First-principles data

r2SCAN run on SmRhIn (space group P-62m, No. 189) (remark: metallic, and in good metals electrons carry most of the heat) finished: ratio of bulk to shear moduli (K/G) = 3.12, v_l = 3.96 km/s, shear wave velocity = 1.88 km/s, average sound velocity = 2.11 km/s, θ_Debye = 225 K, minimum lattice thermal conductivity = 0.55 W/(m K)
r2SCAN run on AgPdF6 (space group P-1, No. 2) finished: ratio of bulk to shear moduli (K/G) = 2.41, v_l = 3.33 km/s, shear wave velocity = 1.72 km/s, average sound velocity = 1.93 km/s, θ_Debye = 242 K, minimum lattice thermal conductivity = 0.67 W/(m K)
r2SCAN run on AgGaS2 (silver gallium disulfide) (space group Pna2_1, No. 33) finished: ratio of bulk to shear moduli (K/G) = 3.19, v_l = 4.54 km/s, shear wave velocity = 2.13 km/s, average sound velocity = 2.40 km/s, θ_Debye = 257 K, minimum lattice thermal conductivity = 0.63 W/(m K); vs experiment: AgGaS2 (I-42d): Debye temperature 255 K (T -> 0 K)
r2SCAN+U run on CsU(PO4)2 (space group C2/m, No. 12) finished: ratio of bulk to shear moduli (K/G) = 1.53, v_l = 3.23 km/s, shear wave velocity = 1.91 km/s, average sound velocity = 2.11 km/s, θ_Debye = 238 K, minimum lattice thermal conductivity = 0.56 W/(m K)